Calculated properties

When Si7C [Pmm2] (on the lattice of Ge7C) is calculated with HSEsol, the computed E<sub>g</sub>^dir is 0.419 eV.

As measured, unstrained CuLaOS (tetragonal, P4/nmm) has a band gap of 3.14 eV (direct). We ran PBEsol on CuLaOS [P4/nmm] (using the LaCuOSe cell parameters) and found that its computed E<sub>g</sub>^dir is 1.559 eV.

When Ge<sub>2</sub>HfO<sub>6</sub>Sr [F-43m] is calculated with HSE06, the computed E<sub>g</sub>^dir is 3.721 eV.

When As<sub>2</sub>In<sub>4</sub>PSb [I-4] is calculated with rSCAN (remark: doubtful: the gap is so narrow that the bands may be crossed or inverted), the computed E<sub>g</sub>^dir is 0.133 eV.

We ran HSE06+D3 on C<sub>3</sub>Se<sub>8</sub> [P-1] and found that its computed E<sub>g</sub>^dir is 2.156 eV.

When C<sub>10</sub>H<sub>12</sub>P<sub>2</sub>O<sub>4</sub> [P-1] is calculated with PBEsol+D3(BJ), the computed E<sub>g</sub>^dir is 3.912 eV.

When C<sub>7</sub>H<sub>8</sub>Se [P2<sub>1</sub>] is calculated with DD-PBE0, the computed E<sub>g</sub>^dir is 5.623 eV.

We ran HSE06 on F<sub>6</sub>InSb [C2/m] and found that its computed E<sub>g</sub>^dir is 4.798 eV.

When unstrained Ga2Se3 (β, Cc) is measured, the band gap is 1.98 eV (300 K, electrical). When β-Ga<sub>2</sub>Se<sub>3</sub> (uniaxially strained by +1% along [001]) is calculated with LDA, the computed E<sub>g</sub>^dir is 0.976 eV.

When Li<sub>2</sub>O<sub>2</sub>Sr [P-3m1] is calculated with mBEEF, the computed E<sub>g</sub>^dir is 5.350 eV.

When CdS (P63mc) is measured, the hole mass is 0.8 m_e (300 K). When CdS (wurtzite, P63mc) is measured, the band gap is 2.5 eV. We ran HSE06 on CdS [P3m1] and found that its computed E<sub>g</sub>^dir is 2.152 eV and its harmonic average of the effective mass of holes over crystal directions is 0.403 m_0.

When C<sub>14</sub>H<sub>30</sub>Cl<sub>2</sub>N<sub>4</sub>O<sub>8</sub> [P1] (under 4 GPa) is calculated with M05-2X, the computed E<sub>g</sub>^dir is 9.095 eV.

We ran vdW-DF-cx on chalcopyrite BCuSe<sub>2</sub> and found that its computed E<sub>g</sub>^dir is 1.405 eV.

When La<sub>2</sub>LuO<sub>6</sub>Sc [Pm] is calculated with HSE06, the computed E<sub>g</sub>^dir is 5.079 eV.

We ran HSE06 on As<sub>2</sub>O<sub>6</sub>Te [Cmce] and found that its computed E<sub>g</sub>^dir is 1.921 eV and its median photon energy of the optical transitions is 8.256 eV.

When Br<sub>4</sub>CsLi<sub>2</sub>Rb [Imm2] (+3.6% shear deformation between [100] and [010]) is calculated with HSE06, the computed E<sub>g</sub>^dir is 5.313 eV.

We ran r2SCAN+D4 on Ga<sub>2</sub>SSe [R3m] ((0001)-plane biaxial strain: +1%) and found that its computed E<sub>g</sub>^dir is 1.548 eV.

When Ca<sub>6</sub>LiN<sub>3</sub>Na<sub>2</sub>Se<sub>3</sub> [C2/m] ((100)-plane biaxial strain: +1.5%) is calculated with LDA, the computed E<sub>g</sub>^dir is 0.764 eV.

When GaI<sub>4</sub>Na<sub>3</sub> [I4/mmm] (uniaxially strained by -1.5% along [110]) is calculated with HSE06, the computed E<sub>g</sub>^dir is 2.675 eV, the E<sub>strained</sub> − E<sub>unstrained</sub> is 0.487 meV atom⁻¹ and the uniaxial stress σ (positive in tension) is -0.247 GPa.

We ran PBEsol on CdCu<sub>2</sub>SiTe<sub>4</sub> [Ama2] (+2.25% shear deformation between [100] and [010]) and found that its computed E<sub>g</sub>^dir is 0.209 eV.

We ran HSE06 on Lu2Pb2O7 [Fd-3m] (at 4 GPa) and found that its computed E<sub>g</sub>^dir is 2.314 eV.

When S<sub>2</sub>Se<sub>4</sub>W<sub>3</sub> [P3m1] ([11-20] axis strained by +1.5%, remaining dimensions unchanged) is calculated with sX-LDA, the computed E<sub>g</sub>^dir is 0.961 eV.

When AsGaInP [Pmm2] ((001)-plane biaxial strain: -0.8%) is calculated with HSE06, the computed E<sub>g</sub>^dir is 1.162 eV, the E<sub>strained</sub> − E<sub>unstrained</sub> is 1.104 meV atom⁻¹ and the half-trace of the in-plane stress tensor (compression negative) is -0.963 GPa.

When C<sub>2</sub>H<sub>10</sub>N<sub>2</sub>OS<sub>3</sub>W [P2<sub>1</sub>/c] is calculated with MN12-SX, the computed E<sub>g</sub>^dir is 3.563 eV.